We ran DFT-r2SCAN on PbSnCdSe3 (I4mm) and found that its formation enthalpy is -0.57 eV per atom.